First-principles data

Crystal; Theory; Remark; Electron Schottky barrier [eV]; Hole Schottky barrier [eV]
NiSb (0001) contact on trigonal La2O3 (0001); r²SCAN+rVV10 with HSE06 band edges; this method failed a lab check: a barrier's change between two metals on one substrate; 1.70; 3.57